Computed values

crystal & symmetry & functional & λ$_{dip}$ (reflectance) [nm] & reflectance at the dip [%] \\
\hline
hexagonal Pd$_{6}$ZnSb$_{2}$ & P-62m, No. 189 & r2SCAN meta-GGA & 720 & 52 \\